Calculated properties

compound & symmetry & case & experimental value & method & formation enthalpy [eV per atom] \\
\hline
Li₃Cu₃Zn₂Al₆S₁₄ & C222 & - & - & HSE & -1.14 \\
Li₃AlVS₄ & P2₁/m & - & - & r2SCAN+rVV10 & -1.32 \\
Y₂Zr₁₁C₁₂ & P-3 & - & - & r²SCAN & -0.88 \\
CaPd₂B & P6₂22 & - & - & r²SCAN & -0.57 \\
YIr₃Sn₂ & Pmmn & - & - & r²SCAN & -0.49 \\
Bi₁₀Se₃ & R-3m & - & - & r2SCAN+rVV10 & -0.15 \\
LiCa2CeSeS3 & Amm2 & - & - & r²SCAN & -2.21 \\
K₃RhHfSb₃F₂₄ & Pmm2 & - & - & r²SCAN & -2.80 \\
Sr₅H₂Si₂O₈ & P2₁/c & - & - & HSE & -2.65 \\
NaY4S5 & Immm & no spin & - & r²SCAN & -2.22 \\
LiBaAl₃N₄ & Cm & - & - & r2SCAN+rVV10 & -1.32 \\
LiMg₃V₃O₇ & R3 & - & - & r²SCAN & -2.65 \\
Na5TaWS8 & P-4 & - & - & r²SCAN & -1.17 \\
Mg₁₃Zn₁₃In₂Te₁₄Se₁₄ & R3 & - & - & HSEsol & -0.91 \\
Nd₅CdTe₄ & I4/m & - & - & r2SCAN+rVV10 & -1.44 \\
CuFeS₂ & Pna2₁ & - & CuFeS2 (chalcopyrite, I-42d): formation enthalpy -194.9 kJ/mol (298.15 K) & r²SCAN & -0.53 \\